formula & symmetry & system & theory & remark & workfunction [eV] \\
\hline
Al$_3$Cu$_2$Ni & - & film, in (10$\bar{1}$0) orientation,, t$_{film}$ ≈ 7 Å, surface ∥ parent {211}_cubic, outermost Al → In & GGA-PBE & - & 4.32 \\
W6Mo & C2/m & (110) surface, 13.0 Å film & r²SCAN+SOC & - & 4.61 \\
Ga$_2$InSb$_3$Te$_9$ & - & 2D sheet & GGA-PBEsol & doubtful & 4.67 \\
AgCuAl & - & (100) film, about 8 Å thick, with Pt for the outermost Ag & LDA & - & 4.76 \\
CoCuSn$_2$ & P$\bar{3}$m1, trigonal & (10$\bar{1}$0)-oriented surface, thickness t = 6.9 Å & GGA-PBE & - & 4.18 \\
ordered Hf$_{0.5}$Zr$_{0.5}$STe & - & 2D sheet & GGA-PBEsol & - & 5.11 \\
Hf$_2$CH & R$\bar{3}$m, rhombohedral & (10$\bar{1}$0)-oriented surface, thickness t = 3.8 Å & LDA & - & 3.54 \\
AuBi$_2$CuFe$_2$ & P$\bar{4}$m2, tetragonal & (001)-oriented surface, thickness t = 7.6 Å & GGA-PBEsol & - & 3.76 \\
Si$_4$TaTi & F222, orthorhombic & (110)-oriented surface, thickness t = 4.1 Å & GGA-PBEsol & - & 4.19 \\
GeSiW & Cm, monoclinic & (010)-oriented surface, thickness t = 4.6 Å & GGA-PBEsol & - & 4.67 \\
FeB-type TiSi & Pnma & (010) surface, 7.3 Å film & r²SCAN & - & 3.95 \\
Li3Ag & Fm-3m & (110) surface, 6.8 Å film & GGA-PBEsol & - & 3.45 \\